Calculated properties

- δ-MoN in P63mc: DFT (PBE) cell parameter a 5.750 Å, c 5.666 Å, ρ_calc 9.004 g cm⁻³, mean NN distance 2.149 Å, minimum distance from N to its nearest neighbors 2.133 Å, maximum first-shell N–neighbour separation r_max 2.230 Å; vs experiment: a = 5.725, c = 5.608 Å (hexagonal, N superlattice); MoN (phase not stated): density = 9180 kg/m³, or 9.18 g/cm³
- Nb1 O8 Ti1 V2 in Immm, orthorhombic: DFT (PBEsol) cell parameter a 5.867 Å, b 6.514 Å, c 6.539 Å, ρ_calc 4.926 g cm⁻³, mean NN distance 1.946 Å